r²SCAN gives tetragonal Hf$_{2}$N$_{3}$Rb (I4/mmm) a magnetization M of 0.00 μ_B/atom.

r2SCAN+rVV10 gives triclinic I$_{4}$La (P-1) a magnetization M of 0.00 μ_B/atom.

r²SCAN gives cubic Ru$_{2}$ScZr (Fm-3m) a magnetization M of 0.00 μ_B/atom.

r²SCAN gives cubic CPd$_{4}$ (Pm-3m) a magnetization M of 0.00 μ_B/atom.

r²SCAN predicts that monoclinic La$_{3}$O$_{3}$Se (C2/m) (remark: the magnetic order is undecided) has a magnetization M of 0.14 μ_B/atom.

r2SCAN+rVV10 predicts that tetragonal RuSb$_{2}$U (P4/nmm) has a magnetization M of 0.00 μ_B/atom.

r²SCAN gives orthorhombic O$_{4}$Pb$_{2}$Ti (Pnma) a magnetization M of 0.00 μ_B/atom.

r2SCAN+rVV10 gives orthorhombic Ca$_{2}$GaIr$_{2}$ (Immm) a magnetization M of 0.00 μ_B/atom.

HSE predicts that orthorhombic Ca$_{23}$Ge$_{4}$O$_{32}$Sn (Amm2) has a magnetization M of 0.00 μ_B/atom.

r²SCAN predicts that EuGaSi (P-6m2) has a magnetization M of 0.00 μ_B/atom.

r²SCAN gives SrCuSF (P4/nmm) a magnetization M of 0.00 μ_B/atom.

r2SCAN+rVV10 gives monoclinic Ra$_{3}$S$_{7}$Sn$_{2}$ (P2$_{1}$/c) a magnetization M of 0.00 μ_B/atom.